Computed values

clean surface of InGaZnO₄ in the amorphous phase, surface Zn atom (bonded to 5 O; 3.0 Å below the adsorbate-free surface's top heavy atom) beside reacted AlEt3 (split into C4H10Al (on O) and C2H5 (on Ga)), adsorbed at an areal density of 0.86/nm²
functional: r2SCAN+rVV10
remark: one small patch, and a learned potential made the glass; other products may be lower
Zn-O bond length (min): 1.95 Å
d_max(Zn–O): 2.25 Å